NbSiCl8 (C2/m, #12) by r2SCAN+rVV10 → net spin moment 0.0 μ_B/atom
Ca7La (Im-3m) by r2SCAN → net spin moment 0.0 μ_B/atom
sodium copper telluride Na2Cu4Te3 (P-3m1, #164) by r2SCAN → net spin moment 0.0 μ_B/atom
ZrTiSi (Pnma) by r2SCAN (remark: the magnetic order is undecided) → net spin moment 0.3 μ_B/atom
half-Heusler TiIrSb by r2SCAN → net spin moment 0.0 μ_B/atom
calcium iridium boride CaIr2B2 (Fddd, #70) by r2SCAN → net spin moment 0.0 μ_B/atom
LiCuGe3Te4 (P3m1) by r2SCAN+D4 → net spin moment 0.0 μ_B/atom
CsSc(SO4)2 (P-3) by r2SCAN → net spin moment 0.0 μ_B/atom
molybdenum chloride MoCl3 (P-1, #2) by r2SCAN+rVV10 → net spin moment 0.0 μ_B/atom
AgMnSnS4 (Imma) by r2SCAN → net spin moment 0.0 μ_B/atom
intermetallic Y2Pt2Sn (P4/mbm, #127) by PBE → net spin moment 0.0 μ_B/atom
BaLaPS (Pnma) by r2SCAN+rVV10 → net spin moment 0.0 μ_B/atom
FeTeCl7 (P1, #1) by r2SCAN+rVV10 → net spin moment 0.0 μ_B/atom
potassium gold selenide KAuSe (P-6m2, #187) by r2SCAN+rVV10 → net spin moment 0.0 μ_B/atom
Gd2S3-type Y2O3 by r2SCAN → net spin moment 0.0 μ_B/atom
cesium tin chloride CsSnCl3 (R-3c, #167) by PBE → net spin moment 0.0 μ_B/atom
Tl3PS4 (Cmcm, #63) by r2SCAN → net spin moment 0.0 μ_B/atom
Li2Ni2Tc2O7 (C2/m) by r2SCAN+U → net spin moment 0.0 μ_B/atom
Ti3SnB (Pm-3m) by PBE → net spin moment 0.0 μ_B/atom
MnGeF6 (R-3, #148) by r2SCAN+U → net spin moment 0.0 μ_B/atom
Li2Mn(OH)6 (P1, #1) by r2SCAN+rVV10 (remark: the magnetic order is undecided) → net spin moment 0.2 μ_B/atom
lutetium iridium telluride Lu7Ir5Te8 (Amm2, #38) by r2SCAN → net spin moment 0.0 μ_B/atom
yttrium iridium platinum silicide YIrPtSi (Cmcm, #63) by r2SCAN → net spin moment 0.0 μ_B/atom
LiCo2Ge4 (R-3m) by r2SCAN → net spin moment 0.0 μ_B/atom